| Crystal | System | Theory | Remark | ΔEel for the reaction [eV] | Gibbs free energy change at 200 °C for gaseous reactants and products each at 1 bar [eV] | Gibbs free energy change at 300 °C for gaseous reactants and products each at 1 bar [eV] | Gibbs free energy change at 400 °C for gaseous reactants and products each at 1 bar [eV] |
|---|---|---|---|---|---|---|---|
| the reaction Ru(C6H6)(tmm)(g) + 10 HCHO(g) → Ru(s) + 5 C2H2(g) + 10 CO(g) + 11 H2(g) | tmm: trimethylenemethane | RPBE//rev-vdW-DF2 | this method missed its lab check, putting depositions too far uphill | 12.78 | 0.56 | -1.50 | -3.59 |